{"compound": "Zr3NiO", "space_group": "Cmcm", "system": "+2% biaxial strain in the (001) plane, other dimensions held", "method": "r2SCAN", "mean distance to the nearest neighbour [Å]": 2.395, "shortest distance from Ni to its first shell of neighbours [Å]": 2.681, "longest distance from Ni to its first shell of neighbours [Å]": 2.712}